Calculated properties

Formula	Symmetry	Case	Theory	Remark	Result
Cu	R-3m, no. 166	-	r2SCAN+D3(BJ)	-	density of electronic states g(E) within roughly 0.2 eV on either side of the Fermi level 0.290 states/eV per atom; average Fermi velocity 10.41 10⁵ m/s
Mg3Pd2Ag3	P-62m	Mn substituting for Mg, 1 in 9	SevenNet-l3i5 (machine-learned potential)	-	energy of substitution 1.18 eV
Sr2PtIn6	P-3m1	-	SCAN+rVV10	doubtful: it includes the strain energy of another functional's geometry	formation energy -0.58 eV per atom
Sc4AsTe4(010) slab	C2/m, no. 12	8.0 Å thick layer	r2SCAN	-	surface energy 0.80 J/m2
BaSiTe3(001) slab	P-1, no. 2	7.9 Å thick layer	HSE06	-	theoretical smallest valence-to-conduction band gap at the same k-point 2.036 eV
UAu2Al2	Cmme, no. 67	-	PBEsol	not the ground state; doubtful: the k-mesh, or the interpolation on it, may be too coarse	a 5.994 Å; lattice parameter b 6.086 Å
ZrTaIr2Si2	P21/m	Nb substituting for Ta, 1 in 4	r2SCAN	-	density of electronic states g(E) within roughly 0.4 eV on either side of the Fermi level 0.449 states/eV per atom
V3FeN	Cmcm	-	MACE-MPA-0 (machine-learned potential)	-	G_Hill 63.71 GPa; isotropic Young's modulus in the Voigt–Reuss–Hill (VRH) scheme 170.4 GPa; Poisson's ratio ν_H in the Hill approximation 0.337; longitudinal wave speed c_L in a polycrystal 6.190 km/s; v_t (polycrystal) 3.068 km/s; Debye temperature from elastic constants 462.0 K
TiAlMo12	P2/m, no. 10	-	r2SCAN	-	density of electronic states g(E) within roughly 0.4 eV on either side of the Fermi level 0.596 states/eV per atom; enthalpy of mixing ΔH_mix from the R-3m end members TiMo6 and AlMo6 2.636 meV/atom
LaPt4Zn2Al	R-3m, no. 166	-	PET-MAD-S 1.6 (machine-learned potential)	-	C44 40.36 GPa; Poisson's ratio ν_H in the Hill approximation 0.334; longitudinal wave speed c_L in a polycrystal 3.818 km/s; v_t (polycrystal) 1.908 km/s; Debye temperature from elastic constants 246.4 K
KRuO3(010) slab	P2_1/c, no. 14	8.2 Å thick layer	r2SCAN+D3(BJ)-ATM	-	electron affinity χ 3.47 eV
TaPt2S3Se3	P3m1, no. 156	neutral O interstitial defect, 36-atom supercell	optB88-vdW	-	density of electronic states g(E) within roughly 0.4 eV on either side of the Fermi level 0.178 states/eV per atom
Sn3Ge5Si4	Pm, no. 6	B at the Si position (next to 3 Ge and 1 Si), 6.25% B-doped	HSE06	-	density of electronic states g(E) within roughly 0.4 eV on either side of the Fermi level 0.082 states/eV per atom
SrAg4Ge2	P2/m, no. 10	neutral O interstitial defect, 28-atom supercell	HSE06	-	density of electronic states g(E) within roughly 0.4 eV on either side of the Fermi level 0.285 states/eV per atom
Mn2Ge	I4/mmm	(001) surface, 12.3 Å film	PBEsol	-	vacuum work function 4.33 eV
In2B2PAs3	Cm	-	PET-OMat-S (machine-learned potential)	without LO-TO splitting	highest optical phonon frequency at Γ 593 1/cm